DFT results

At the DFT (r2SCAN) level, interstitial hydrogen near the interface between amorphous HfO₂ and the underlying amorphous InGa₃Zn₂O₈ (0.2 Å into the amorphous InGa3Zn2O8 from interface 1, bonded to 1 O at charge +1, bonded to 1 Hf + 1 Zn at charge -1) (remark: one site in one model; a metastable level in HSE06; the same calculation in HSE06 missed its lab check) shows an ε(0/-1) − E_VBM, a-InGa₃Zn₂O₈ of 1.52 eV.

At the DFT (r2SCAN) level, V_O near the a-Al₂O₃/a-InGa₃Zn₂O₈ interface (5.2 Å into the amorphous Al2O3 from interface 1) (remark: one site in one model; one charge is only metastable; the same calculation in HSE06 missed its lab check) shows an ε(+1/0) − E_VBM, a-InGa₃Zn₂O₈ of 2.81 eV.